Calculated properties

formula, symmetry, system, functional, remark, ω_max(Γ) [cm-1]
PtRhMo2, "Pmmm, No. 47", -, PET-MAD-S 1.6 (machine-learned potential), without LO-TO splitting, 224
PbGe3, "I-42d, No. 122", -, HSE06, without LO-TO splitting, 273
AlGa2NAs2, "I-4m2, No. 119", 10 GPa, r2SCAN, without LO-TO splitting, 515
MgScAu2Si2, P-6m2, -, vdW-DF-cx, without LO-TO splitting, 345
Zn5Zr, "Cmmm, No. 65", -, PBEsol, without LO-TO splitting, 231
AuSr2As, "Fm-3m, No. 225", -, PBEsol, without LO-TO splitting, 128
VN (vanadium nitride), "P-62m, No. 189", in the unit cell of TiN, SevenNet-0 (machine-learned potential), without LO-TO splitting, 467
VHfCN, "Pmn21, No. 31", -, PBEsol, without LO-TO splitting, 779